formula, symmetry, theory, calculated energy band gap [eV]
V2MoMn3, P4/mmm, r2SCAN, 0.00
Ba₂CoO₄, P2₁/c, HSE06, 3.08